First-principles data

r²SCAN gives H interstitial at the Si-core 30° basal Shockley partial dislocation in SiC (P6_3mc) (4H polytype, Burgers vector 1/3⟨1-100⟩, line along ⟨11-20⟩, glide plane (0001), core structure: glide set, with its core atoms paired along the line, one defect per 12.3 Å of line) a nearest-neighbor distance of H in bulk, q = +1 of 1.11 angstrom and a q_Löwdin(H), bulk, defect charge +1 of 0.27 e.
r²SCAN predicts that H substituting for N at a c-type threading screw dislocation (TSD) in GaN (P6_3mc) (Burgers vector b = [0001], ξ ∥ [0001], most stable core structure found, defect spacing of 10.4 Å along the dislocation line) has a nearest-neighbor distance of H in bulk, q = +2 of 2.09 angstrom and a q_Löwdin(H), bulk, defect charge +2 of -0.15 e.